A full inhibitor layer of acetylacetone (enol) (bound by Hacac → C5H7O2* + ½ H2) on clean TiN(100) surface (inhibitor coverage 3.4 nm⁻² (molecules), 1.78 nm² cell) was studied in r²SCAN+rVV10 (remark: its electronic state is in doubt), where its largest pinhole diameter after desorption of the least strongly bound molecule equals 2.2 Å, its fractional coverage based on van der Waals radii equals 0.95, its diameter of the largest gap in the layer equals 0.7 Å and its mean vertical distance from the surface to the molecules' topmost atoms equals 5.0 Å.
Within r²SCAN+rVV10, a full inhibitor layer of butanethiol (bound by BuSH + OH* → C4H9S* + H2O) on (0001)-oriented wurtzite ZnO with a hydroxyl-terminated surface carrying 5.6 bridged OH groups/nm² (inhibitor coverage 5.5 nm⁻² (molecules), 1.44 nm² cell) is found to have a largest pinhole diameter after desorption of the least strongly bound molecule of 2.3 Å, a fractional coverage based on van der Waals radii of 0.99, a diameter of the largest gap in the layer of 0.4 Å and a mean vertical distance from the surface to the molecules' topmost atoms of 6.4 Å.
Within r²SCAN+rVV10, a full inhibitor layer of butanal (bound by butanal → C4H8O*) on Cu2O(100) with 5.6 bridging OH per nm² (a model of copper's native oxide) (1.43 nm² cell, 5.6 molecules per nm²) (remark: sensitive to the site; this layer may not form) is found to have a largest pinhole diameter after desorption of the least strongly bound molecule of 1.0 Å, a fractional coverage based on van der Waals radii of 0.99, a diameter of the largest gap in the layer of 0.4 Å and a mean vertical distance from the surface to the molecules' topmost atoms of 5.3 Å.
Within r²SCAN+rVV10, a full inhibitor layer of butylphosphonic acid (bound by BuPO3H2 → PC4H10O3* + ½ H2) on bare Cu(111) (1.48 nm² cell, 5.4 molecules per nm²) is found to have a largest pinhole diameter after desorption of the least strongly bound molecule of 1.6 Å, a fractional coverage based on van der Waals radii of 1, a diameter of the largest gap in the layer of 0.0 Å and a mean vertical distance from the surface to the molecules' topmost atoms of 8.6 Å.
Within r²SCAN+rVV10, a full inhibitor layer of N,N-dimethylaniline (bound by PhNMe2 → C8H10N* + ½ H2) on clean W(110) (inhibitor coverage 2.0 nm⁻² (molecules), 1.48 nm² cell) is found to have a largest pinhole diameter after desorption of the least strongly bound molecule of 6.1 Å, a fractional coverage based on van der Waals radii of 0.94, a diameter of the largest gap in the layer of 1.7 Å and a mean vertical distance from the surface to the molecules' topmost atoms of 4.3 Å.
Within r²SCAN+rVV10, a full inhibitor layer of (dimethylamino)dimethyl(octyl)silane (bound by SiMe2(nOct)(NMe2) + H* → SiC10H23* + C2H7N) on amorphous Al₂O₃ film surface with an areal OH density of 7.2/nm² (inhibitor coverage 2.7 nm⁻² (molecules), 1.11 nm² cell) (remark: one patch of a glass that a learned potential made; the slab has a lower form) is found to have a largest pinhole diameter after desorption of the least strongly bound molecule of 1.2 Å, a fractional coverage based on van der Waals radii of 1, a diameter of the largest gap in the layer of 0.2 Å and a mean vertical distance from the surface to the molecules' topmost atoms of 8.6 Å.
A full inhibitor layer of acetic acid (bound by AcOH → C2H3O2* + H*) on bare TiSi₂(001) in the C54 phase (inhibitor coverage 3.2 nm⁻² (molecules), 1.57 nm² cell) was studied in r²SCAN+rVV10 (remark: the slab has a lower form), where its largest pinhole diameter after desorption of the least strongly bound molecule equals 4.4 Å, its fractional coverage based on van der Waals radii equals 0.72, its diameter of the largest gap in the layer equals 2.6 Å and its mean vertical distance from the surface to the molecules' topmost atoms equals 3.8 Å.
A full inhibitor layer of trimethoxy(phenyl)silane (bound by SiPh(OMe)3 + H* → SiC8H11O2* + CH4O) on amorphous HfO₂ film surface with an areal OH density of 6.7/nm² (inhibitor coverage 2.5 nm⁻² (molecules), 1.19 nm² cell) was studied in r²SCAN+rVV10 (remark: one patch of a glass that a learned potential made; sensitive to the site), where its largest pinhole diameter after desorption of the least strongly bound molecule equals 4.8 Å, its fractional coverage based on van der Waals radii equals 0.97, its diameter of the largest gap in the layer equals 0.8 Å and its mean vertical distance from the surface to the molecules' topmost atoms equals 5.6 Å.
Within r²SCAN+rVV10, a full inhibitor layer of (diethylamino)trimethylsilane (bound by SiMe3(NEt2) → C4H10N* + SiC3H9*) on clean Mo(110) (inhibitor coverage 1.3 nm⁻² (molecules), 1.54 nm² cell) is found to have a largest pinhole diameter after desorption of the least strongly bound molecule of 7.2 Å, a fractional coverage based on van der Waals radii of 0.82, a diameter of the largest gap in the layer of 1.9 Å and a mean vertical distance from the surface to the molecules' topmost atoms of 4.5 Å.
A full inhibitor layer of octylphosphonic acid (bound by OctPO3H2 + NH2* → PC8H18O3* + NH3) on amorphous Si₃N₄ film surface with NH₂ and NH site densities of 4.3 and 4.3 nm⁻², respectively (inhibitor coverage 4.3 nm⁻² (molecules), 1.16 nm² cell) was studied in r²SCAN+rVV10 (remark: one patch of a glass that a learned potential made; the slab has a lower form), where its largest pinhole diameter after desorption of the least strongly bound molecule equals 0.2 Å.
A full inhibitor layer of butylphosphonic acid (bound by BuPO3H2 + H* → PC4H10O3* + H2) on Si(100)-(2×1), with one H on each dimer atom (1.18 nm² cell, 5.1 molecules per nm²) was studied in r²SCAN+rVV10 (remark: this layer may not form), where its largest pinhole diameter after desorption of the least strongly bound molecule equals 1.3 Å, its fractional coverage based on van der Waals radii equals 1, its diameter of the largest gap in the layer equals 0.1 Å and its mean vertical distance from the surface to the molecules' topmost atoms equals 8.5 Å.
A full inhibitor layer of ethanol (bound by EtOH + OH* → C2H5O* + H2O) on hydroxylated m-ZrO₂(1̄11) with 4.5 bridging OH/nm² (inhibitor coverage 4.5 nm⁻² (molecules), 1.33 nm² cell) was studied in r²SCAN+rVV10, where its largest pinhole diameter after desorption of the least strongly bound molecule equals 3.4 Å, its fractional coverage based on van der Waals radii equals 0.75, its diameter of the largest gap in the layer equals 2.5 Å and its mean vertical distance from the surface to the molecules' topmost atoms equals 3.0 Å.
A full inhibitor layer of phenol (bound by phenol → C6H5O* + ½ H2) on bare Ru(0001) (1.57 nm² cell, 2.5 molecules per nm²) was studied in r²SCAN+rVV10, where its largest pinhole diameter after desorption of the least strongly bound molecule equals 4.9 Å, its fractional coverage based on van der Waals radii equals 0.90, its diameter of the largest gap in the layer equals 1.5 Å and its mean vertical distance from the surface to the molecules' topmost atoms equals 2.6 Å.
Within r²SCAN+rVV10, a full inhibitor layer of ethanol (bound by EtOH → C2H5O* + H*, opening a bond of the surface) on methylated amorphous SiO2 (a model of SiOCH), with 2.8 Si-CH3 and 1.4 OH per nm² (1.45 nm² cell, 3.4 molecules per nm²) (remark: one patch of a glass that a learned potential made; sensitive to the site; the slab may have a lower form; this layer may not form) is found to have a largest pinhole diameter after desorption of the least strongly bound molecule of 4.1 Å, a fractional coverage based on van der Waals radii of 0.60, a diameter of the largest gap in the layer of 4.0 Å and a mean vertical distance from the surface to the molecules' topmost atoms of 2.4 Å.
A full inhibitor layer of butylphosphonic acid (bound by BuPO3H2 + OH* → PC4H10O3* + H2O) on amorphous TiO₂ film surface with an areal OH density of 4.1/nm² (inhibitor coverage 3.4 nm⁻² (molecules), 1.46 nm² cell) was studied in r²SCAN+rVV10 (remark: one patch of a glass that a learned potential made), where its largest pinhole diameter after desorption of the least strongly bound molecule equals 2.3 Å.
A full inhibitor layer of 3-hexyne (bound by hexyne + H* → C6H11*) on amorphous Ta₂O₅ film surface with an areal OH density of 4.7/nm² (inhibitor coverage 3.1 nm⁻² (molecules), 1.27 nm² cell) was studied in r²SCAN+rVV10 (remark: one patch of a glass that a learned potential made; the slab has a lower form; this layer may not form), where its largest pinhole diameter after desorption of the least strongly bound molecule equals 3.7 Å, its fractional coverage based on van der Waals radii equals 0.94, its diameter of the largest gap in the layer equals 1.1 Å and its mean vertical distance from the surface to the molecules' topmost atoms equals 3.9 Å.
Within r²SCAN+rVV10, a full inhibitor layer of (dimethylamino)trimethylsilane (bound by SiMe3(NMe2) → SiC5H14N* + ½ H2) on clean Pt(111) (inhibitor coverage 1.8 nm⁻² (molecules), 1.67 nm² cell) is found to have a largest pinhole diameter after desorption of the least strongly bound molecule of 7.9 Å, a fractional coverage based on van der Waals radii of 0.78, a diameter of the largest gap in the layer of 2.3 Å and a mean vertical distance from the surface to the molecules' topmost atoms of 5.5 Å.